Simulation summary

Mo1 S3 Se1 V1 in Pmm2, No. 25, neutral vanadium monovacancy (next to 2 S and 4 Se), 24-atom cell; HSE06+D3(BJ); DOS within ~0.4 eV of EF: 0.382 states/eV per atom